## NbSiSe (P4/nmm, No. 129), neutral Nb vacancy, supercell size: 48 atoms
rVV10 results
electronic density of states near the Fermi level (within about 0.4 eV): 0.402 states/eV per atom

## Ca₂AgCu₄As₃ (C222, No. 21), Si at the As position (4-fold site), 1/9 substitution
DFT-r2SCAN results
unit cell dimension a: 5.809 angstrom
unit-cell parameter b: 5.828 angstrom
lattice parameter c: 10.35 angstrom
mean dopant-site bond length (CN = 4): 2.440 angstrom
relative change in volume per atom: -0.539 %

## TiFe₂In (P4/mmm, No. 123)
DFT-PBEsol results
net magnetic moment μ: 0.2 μB/atom

## A15 V₃Pd, Zn at the vanadium position, 1/24 substitution
DFT-PBEsol results
electronic density of states near the Fermi level (within about 0.4 eV): 1.211 states/eV per atom

## YSc2Al (P4mm), (110) surface, 7.0 Å film
DFT-PBEsol results
work function Φ: 3.3 eV

## TaNi (P4/nmm, No. 129), Mo at the Ta position, 1/16 substitution
DFT-PBEsol results
ΔE_sub: 0.7 eV

## La₂PtAs₂ (P6₃/mmc, No. 194)
r2SCAN+D3(BJ)-ATM+SOC results
remark: doubtful: it includes the strain energy of another functional's geometry
ΔEf: -1.6 eV atom⁻¹

## PtI3 (P321)
DFT-r2SCAN results
remark: doubtful: it includes the strain energy of another functional's geometry
ΔEf: -0.2 eV atom⁻¹
expt.: Pt2I6 (phase not stated): formation enthalpy -168 kJ/mol